DFT results

P63/mmc AgAlO2(10-10) with a R-3m PdCoO2(01-12) overlayer was studied in r2SCAN+rVV10 (remark: this method failed a lab check: work of separation), where its work of separation equals 1.59 J/m².

Within r2SCAN+rVV10, Fd-3m ZnGa2O4(110) with a F-43m InAs(110) overlayer is found to have a work of separation of 1.12 J/m², a shortest distance across of 2.16 Å and an interface dipole of -0.615 eV.